Computed values

Within HSE06, Cs$_{2}$Se [Fdd2, No. 43] (remark: doubtful: it includes the strain energy of another functional's geometry) is found to have a formation energy of -1.09 eV per atom.
Within rVV10, W2S3Te [P2/m] is found to have a formation energy of -0.64 eV per atom.
YGaSc$_{4}$Al$_{4}$N$_{10}$ [C2, No. 5] was studied in PBEsol, where its formation energy equals -1.49 eV per atom.
Within MACE-MPA-0 (machine-learned potential), Fe5Ga [C2/m] is found to have a formation energy of -0.07 eV per atom.
WSi [P4/nmm, No. 129] was studied in mBEEF (remark: doubtful: it includes the strain energy of another functional's geometry), where its formation energy equals -0.18 eV per atom.
Within PBEsol, TaNO [C2/m, No. 12] is found to have a formation energy of -2.00 eV per atom.
Within MACE-MPA-0 (machine-learned potential), PdCu3 [P63/mmc] is found to have a formation energy of -0.10 eV per atom.
MoPO4F [C2/c] was studied in r²SCAN (remark: doubtful: it includes the strain energy of another functional's geometry), where its formation energy equals -2.35 eV per atom.
Within r²SCAN, La3NiIn3Ge2 [P-62m] is found to have a formation energy of -0.74 eV per atom.
Within MACE-MPA-0 (machine-learned potential), SnSO$_{5}$ [C2/c, No. 15] is found to have a formation energy of -1.55 eV per atom.
Within WC, SrZn [Pnma] (remark: doubtful: it includes the strain energy of another functional's geometry) is found to have a formation energy of -0.17 eV per atom.
Within r²SCAN+rVV10, CaRh2Ge2 [I4/mmm] is found to have a formation energy of -0.87 eV per atom.
Within optPBE-vdW, SrPb$_{2}$SnO [P4/mmm, No. 123] is found to have a formation energy of -0.89 eV per atom.
Within r²SCAN, Nb$_{2}$Co$_{7}$ [C2/m, No. 12] (remark: doubtful) is found to have a formation energy of -0.07 eV per atom.
Within HSE06, TiVO$_{3}$ [R3c, No. 161] (remark: not the ground state; doubtful: it includes the strain energy of another functional's geometry) is found to have a formation energy of -2.99 eV per atom.
PbGaF$_{5}$ [C2/c, No. 15] was studied in SevenNet-0 (machine-learned potential), where its formation energy equals -2.51 eV per atom.
Ti$_{2}$CoNiSi$_{2}$ [Pmc2$_{1}$, No. 26] was studied in r²SCAN, where its formation energy equals -0.81 eV per atom.
Pr$_{2}$BiO$_{2}$ [I4/mmm, No. 139] was studied in r²SCAN (remark: doubtful: it includes the strain energy of another functional's geometry), where its formation energy equals -2.96 eV per atom.
Within HSE06, HfZr$_{2}$CoNi$_{2}$Al$_{3}$ [Amm2, No. 38] is found to have a formation energy of -0.57 eV per atom.
Within PBEsol, Hf$_{4}$Cr$_{3}$C$_{2}$N$_{5}$ [R3m, No. 160] is found to have a formation energy of -1.05 eV per atom.
Within r²SCAN+rVV10, HfNbCoSi$_{2}$ [C2/m, No. 12] (remark: doubtful: it includes the strain energy of another functional's geometry) is found to have a formation energy of -0.77 eV per atom.
A two-dimensional (2D) nanosheet of GaBNP [C2/m, No. 12] (1-layer-thick film) was studied in rVV10, where its formation energy equals -0.23 eV per atom.
Within r²SCAN+D3(BJ), Cd$_{5}$OS$_{4}$ [I-4m2, No. 119] is found to have a formation energy of -0.89 eV per atom.
VTaC2 [C2/m] was studied in r²SCAN+SOC (remark: doubtful: it includes the strain energy of another functional's geometry), where its formation energy equals -0.64 eV per atom.
Within rev-vdW-DF2, BiSb$_{3}$S$_{2}$Se$_{2}$Te$_{2}$ [Cm, No. 8] is found to have a formation energy of -0.29 eV per atom.
Within r²SCAN, Ba$_{3}$Sn$_{8}$Bi [P3m1, No. 156] is found to have a formation energy of -0.41 eV per atom.
Ni2V2O7 [C2/m] was studied in r²SCAN+rVV10 (remark: doubtful: it includes the strain energy of another functional's geometry), where its formation energy equals -2.05 eV per atom.
CuAlSe2 [P42/m] was studied in HSE06, where its formation energy equals -0.73 eV per atom.
KTaN2 [I-42d] was studied in HSE06, where its formation energy equals -0.96 eV per atom.
Within LDA, HfZrIr$_{2}$Sn$_{2}$ [Pmn2$_{1}$, No. 31] (remark: doubtful: it includes the strain energy of another functional's geometry) is found to have a formation energy of -0.56 eV per atom.
Na$_{2}$Li$_{2}$CaBi$_{2}$ [R-3m, No. 166] was studied in TM (remark: doubtful: it includes the strain energy of another functional's geometry), where its formation energy equals -0.59 eV per atom.
CuAlSeS [Cc] was studied in LDA (remark: doubtful: it includes the strain energy of another functional's geometry), where its formation energy equals -0.77 eV per atom.